DFT results

Compound, Theory, E_coh (DMC) [eV atom⁻¹], experiment
MgO, diffusion Monte Carlo on cohesion (with LDA's fixed nodes), 5.13, "cohesive energy = 998.57 kJ/mol, or 5.1747 eV per atom (298 K)"
gamma-Li2BeSiO4, diffusion Monte Carlo on cohesion (with LDA's fixed nodes), 5.68, -